Compound, Space group, Case, Theory, Lowest ω_opt(Γ) (< 0 if imaginary) [cm^-1], Mean high-frequency relative permittivity, Static refractive index n(0) averaged over directions
Mg3Zn2Se5, I-4m2, +1% uniaxial strain along [110], r2SCAN, 50.80, 4.999, 2.236